Calculated properties

At the MN12-L level, B$_2$Al$_2$P$_3$As (space group P3m1) shows an electron band mass of 0.28 m₀. At the MS0 level, ordered Sc$_{0.2}$Al$_{0.8}$N (space group I-4m2) shows an electron band mass of 0.51 m₀. At the PBEsol level, ordered Mg$_{0.25}$Hg$_{0.25}$Zn$_{0.5}$Te (space group I-42m) shows an electron band mass of 0.08 m₀. At the HSE06 level, GaVO$_4$ (gallium orthovanadate) (space group Fd-3m) (remark: doubtful) shows an electron band mass of 1.60 m₀. According to LDA, SrCO3 (space group P21/m) has an electron band mass of 1.33 m₀. According to LDA, BeCd$_3$O$_4$ (space group I-42m) has an electron band mass of 0.11 m₀. At the WC level, CaMg3AsSe2Cl (space group Immm) shows an electron band mass of 0.33 m₀. According to MS-PBEl, BaSe3 (space group Pc) (remark: doubtful: it relaxed to a cell whose proportions differ from the given one's by over 8%) has an electron band mass of 0.65 m₀. At the r²SCAN+D3(BJ) level, CuGaSiSe$_4$ (space group I-4) shows an electron band mass of 0.22 m₀. At the HSE06 level, ordered Sn$_{0.25}$Ge$_{0.5}$Si$_{0.25}$S$_2$ (space group P-4) shows an electron band mass of 0.75 m₀. At the r²SCAN+D4 level, CaAl$_2$Te$_4$ (space group P4/nbm) shows an electron band mass of 0.28 m₀. According to r²SCAN+SOC, GaAlB2P4 (space group Pm) (remark: doubtful) has an electron band mass of 0.33 m₀. According to HISS, Zn$_3$TeN$_4$ (space group I-42m) has an electron band mass of 0.21 m₀. According to M06-SX, ordered ZnS$_{0.5}$Se$_{0.25}$Te$_{0.25}$ (space group I-42m) has an electron band mass of 0.17 m₀. At the HISS level, Cs$_3$LaSc$_2$S$_6$ (space group Cm) (remark: doubtful) shows an electron band mass of 0.59 m₀. At the PBEsol level, ordered CdSnS$_{1.5}$Se$_{0.5}$ (space group Cm) (remark: doubtful) shows an electron band mass of 0.62 m₀. According to r²SCAN+D3(BJ)+SOC, HfZrN$_2$Se (space group C2/m) has an electron band mass of 0.42 m₀. According to r2SCAN, Sr$_2$V$_2$O$_7$ (distrontium divanadate) (space group C2/m) (remark: doubtful) has an electron band mass of 2.33 m₀. At the PBEsol level, AgAlSSe (space group I2$_1$2$_1$2$_1$) shows an electron band mass of 0.17 m₀. At the HSE06 level, SrCaSn$_3$O$_8$ (space group Cm) shows an electron band mass of 0.36 m₀. At the r²SCAN-L level, LiAgS (space group Cmme) shows an electron band mass of 0.55 m₀. According to PBEsol, ordered Mg$_{0.5}$Cd$_{0.5}$O (space group R3m) has an electron band mass of 0.19 m₀. At the MS-B86bl level, YAg2GaS4 (space group I-4) shows an electron band mass of 0.31 m₀. At the optB86b-vdW level, Tl$_2$PbCl$_6$ (space group P-3m1) (remark: doubtful: it relaxed to a cell whose proportions differ from the given one's by over 8%) shows an electron band mass of 0.54 m₀. At the r2SCAN level, Rb$_2$PbCd$_2$Te$_4$ (space group C2/m) (remark: doubtful) shows an electron band mass of 0.38 m₀. According to rMS-RPBEl, NaICl$_2$ (space group C2/c) has an electron band mass of 1.01 m₀. According to PBEsol, TiIrCdAl (space group F-43m) has an electron band mass of 1.57 m₀. According to r²SCAN+D3(BJ), ordered Mg$_{0.25}$Zn$_{0.75}$Se$_{0.75}$Te$_{0.25}$ (space group Amm2) has an electron band mass of 0.15 m₀. According to LDA, SrCdO2 (space group Pnma) has an electron band mass of 0.24 m₀. At the GLLB-SC level, Ba$_2$CaSe$_3$ (space group P-3m1) shows an electron band mass of 0.43 m₀. According to PBEsol, YVS$_4$ (space group I4$_1$/a) has an electron band mass of 1.36 m₀. According to r²SCAN+D3(BJ)-ATM, SrPdBi$_2$O$_6$ (space group R3) has an electron band mass of 1.16 m₀.